DFT results

* β-Si3N4 (P63/m), Au on Si's site, in its lowest form at each charge: DD-r2SCAN (remark: the supercell may bias an open shell's anisotropy; not checked against measurements) linear strain dependence of the formation energy under in-plane biaxial tension on (001), defect charge -2, Fermi level pinned at the valence band edge -349 meV/%, strain sensitivity of the defect formation energy under [100] uniaxial tensile stress, signed minimum over orientations (q = -2, Fermi level at VBM) -195 meV/%, formation energy change per unit tensile strain under [100] uniaxial stress, highest value over orientations, q = -2, EF at the valence band maximum 5 meV/%
* α-quartz SiO2 (P3221), N on O's site next to interstitial Cu, in its lowest form at each charge: r²SCAN (remark: the supercell may bias an open shell's anisotropy; not checked against measurements) linear strain dependence of the formation energy under in-plane biaxial tension on (001), defect charge +1, Fermi level pinned at the valence band edge -64 meV/%, strain sensitivity of the defect formation energy under [100] uniaxial tensile stress, signed minimum over orientations (q = +1, Fermi level at VBM) -37 meV/%, formation energy change per unit tensile strain under [100] uniaxial stress, highest value over orientations, q = +1, EF at the valence band maximum -20 meV/%